Simulation summary

Formula  Space group  Case  Functional  Remark  ⁷³Ge isotropic HF parameter a [MHz]  b(⁷³Ge) (hyperfine tensor with A∥ = a + 2b) [MHz]
diamond-cubic Ge  Fd-3m, No. 227  indium-vacancy complex, at the measured lattice, charge -2, spin 1/2, about C2h symmetry, nucleus: Ge with 4 Ge at 2.45 to 2.48 Å, 4.16 Å from the atom with the most spin, mean of 4 alike  PBEsol on HSE06 geometries  probably depends on the cell's size; sensitive to the k-mesh; the isotropic part lacks core polarization  -1.69  -0.64